DFT results

Q: What does LDA give for the (11-20) face of rhombohedral AlBNAs in No. 160 (4.9 Å slab)?
A: The ionization potential is 5.02 eV.

Q: What does HSEsol give for the (11-20) face of rhombohedral ScInN₂ in No. 166 (9.9 Å slab)?
A: The ionization potential is 4.92 eV.

Q: What does LDA give for a nanosheet of monoclinic As₄S₃Se₃ in No. 8 (3 monolayers) (remark: doubtful)?
A: The ionization potential is 5.07 eV.

Measurements on AlN (P63mc) find an ionisation energy of 9.5 eV (air-exposed epitaxial film, unchanged after sputter and anneal, synchrotron ARUPS).
Q: What does PBE give for the (110) face of rock-salt AlN (21.5 Å slab)?
A: The ionization potential is 4.52 eV.

When AlSb (phase not stated) is measured, the ionisation energy is 5.22 eV (photothreshold).
Q: What does HSE06@PBE give for the (10-10) face of wurtzite AlSb (7.5 Å slab)?
A: The ionization potential is 5.21 eV.

Task: estimate the PW91 result for the (100) face of beta-Ga₂O₃ (18.2 Å slab).
Answer: ionization potential 7.06 eV

Task: estimate the PBEsol result for the (010) face of orthorhombic SnGeN₂ in No. 46 (11.5 Å slab).
Answer: ionization potential 4.51 eV

Task: estimate the HSE03 result for the (010) face of orthorhombic In₃PSb₂ in No. 44 (6.7 Å slab).
Answer: ionization potential 5.05 eV